Simulation summary

the reaction Ir(C2H4)2(Cp)* → Ir(cyclo[CCHCHCHCH])(C2H4)2* + H* on Ir(111) precovered with 5.6 CO per nm², 1.61 nm² cell by RPBE//rev-vdW-DF2 (remark: the reactant is unbound in this method, so this means little) => transition-state energy relative to the adsorbed reactant 0.66 eV
AlMe2(OiPr) adsorbed on Si(111), with one CH3 on each top Si atom, associative (non-dissociative) adsorption at 0.87 nm⁻² by r2SCAN+rVV10 (remark: not checked against measurements; counts from the monomer, though the vapour can be largely dimers) => adsorption energy, negative when adsorption is favourable -0.53 eV